Simulation summary

formula & symmetry & case & method & remark & result \\
\hline
distrontium cuprate & Immm & (010) facet, d_slab = 3.9 Å & DFT-PBE & - & electronic density of states near the Fermi level (within about 0.2 eV) 0.650 states/eV per atom \\
In5NP2As2 & R3m & (11-20) facet, d_slab = 6.2 Å & DFT-PBE & - & EA 4.40 eV \\
tantalum disilicide & I4/mmm & (101) facet, d_slab = 9.1 Å & DFT-PBE & - & electronic density of states near the Fermi level (within about 0.2 eV) 0.512 states/eV per atom \\
TiSnSiO6 & P1 & - & rigid-ion Morse (force field) & - & elastic-constant Debye temperature TD 414.6 K \\
hcp aluminum & P6_3/mmc & (10-10) facet, d_slab = 14.8 Å & DFT-PBE & doubtful & electronic density of states near the Fermi level (within about 0.2 eV) 0.456 states/eV per atom \\
Cu2GaAlO4 & Pnnm & (001) facet, d_slab = 4.4 Å & LAK & - & EA 3.60 eV \\
CdPbSTe & R3m & Al(Pb), 1/7 substitution & DFT-r2SCAN & - & lattice parameter along the a axis 4.286 Å; c-axis lattice parameter 20.38 Å; average distance from the dopant site to its 6 nearest neighbors 2.788 Å; per-atom volume change ΔV/V0 -0.554 % \\
In2Ga2AlAs5 & R3m & - & DFT-r2SCAN & doubtful: it includes the strain energy of another functional's geometry & heat of formation -0.43 eV atom⁻¹ \\
MnAsPO6 & P312 & - & MACE-MPA-0 (machine-learned potential) & - & polycrystalline shear wave velocity 4.000 km s⁻¹; elastic-constant Debye temperature TD 608.5 K \\
CsTlClBr & P4mm & Cd(Tl), 1/8 substitution & DFT-PBE & - & total spin magnetic moment of the cell 1 μB; largest atomic spin magnetic moment 0.225 μB \\
TaNbN2 & P-6m2 & (11-20) facet, d_slab = 7.3 Å & DFT-PBEsol & - & ⟨dNN⟩ 2.128 Å; film thickness (nucleus to nucleus) 5.692 Å; minimum atomic pair distance r_min 2.033 Å \\
Li4Pt3Pd3B2 & P2_1 & neutral Li(Pt) (site 1 of 3), 24-atom cell, chemical potentials of the pure elements & DFT-PBEsol & - & formation enthalpy 0.31 eV \\
2H-silicon carbide & P6_3mc & neutral V(C), +1.5% biaxial (0001) strain, 36-atom supercell, C-rich conditions & DFT-PBE & - & formation enthalpy 4.67 eV \\
Ba2PtAuAs2 & P-6m2 & - & DFT-PBE & - & volume per atom 27.3 A^3/atom \\
MoAg & P2_1/m & (010) facet, d_slab = 10.2 Å & DFT-PBE & doubtful: it includes the strain energy of another functional's geometry & surface energy per unit area 1.71 J/m² \\
GeSi9 & R3m & - & r2SCAN+rVV10 & - & computed largest Eg near the Fermi energy 0.699 eV; computed highest occupied to lowest unoccupied eigenvalue gap 0.699 eV \\
Ge2CrMoTe6 & - & ultrathin sheet & DFT-HSE06 & - & net magnetic moment μ 0.60 μB per atom \\
Ga2LuAlO6 & R3 & - & DFT-PBE & doubtful: it includes the strain energy of another functional's geometry & heat of formation -2.51 eV atom⁻¹ \\
Ni2AuIn3 & Cmmm & - & DFT (LDA) & - & volume per atom 18.0 A^3/atom \\
SiSn & Cm & neutral V(Si) (site 2 of 5), 30 atoms/cell & r2SCAN+rVV10 & - & electronic density of states near the Fermi level (within about 0.4 eV) 0.199 states/eV per atom \\
Na2PtH4 & I4/mmm & - & DFT-PBE & - & εs 7.2 \\
Sn2S3Se & Pmc2_1 & ultrathin sheet, 1-layer slab & HSE06@PBE & doubtful & EA 5.13 eV \\
HfZrS4 & P-3m1 & - & PBE+D3(BJ) & - & lattice parameter along the a axis 3.625 Å; c-axis lattice parameter 11.48 Å \\
SiGe & P21/m & neutral Ge vacancy (next to 3 Ge and 1 Si), under +2% of biaxial strain in the (001) plane ({110} on the underlying cubic axes), 64-atom cell, Ge-rich & DFT-r2SCAN & doubtful: it includes the strain energy of another functional's geometry & formation enthalpy 3.61 eV \\
CoCuSi2 & Pmc2_1 & - & DFT-PBEsol & - & heat of formation -0.33 eV atom⁻¹ \\
quartz-type germania & - & (0001) facet, d_slab = 5.7 Å & MACE-MPA-0+D3(BJ) (machine-learned potential) & - & surface energy per unit area 1.73 J/m² \\
zircon-type hafnium silicate & - & (110) facet, d_slab = 9.3 Å & PBE0@PBE & - & ionization potential 9.57 eV \\
rock-salt LiCl & Fm-3m & (110) surface, 19.7 Å film & LAK & - & EA 1.32 eV \\
FeCoB & Fmmm & (110) surface, 3.5 Å film & DFT-PBEsol & - & electronic density of states near the Fermi level (within about 0.2 eV) 0.826 states/eV per atom; spin polarization near EF -46.47 %; largest atomic spin magnetic moment 2.328 μB \\
YScIn2N4 & Pmm2 & - & DFT-PBEsol & - & volume per atom 12.7 A^3/atom \\
WMoO6 & Pm & sheet, 1 layer & DFT (LDA) & - & computed lowest direct band-gap energy E_dir 2.140 eV \\
Ga4AlP4As & Imm2 & (100) facet, d_slab = 3.9 Å & PBE+D3(BJ) & - & ionization potential 5.61 eV \\